Calculated properties

PBEsol predicts that cubic BaTiO3 in Pm-3m (-1% uniaxial strain along [001]) has an average electron effective mass of 0.55 m₀. Experiment gives unstrained BaTiO3 (P4mm) an electron mass of 6.5 m_e.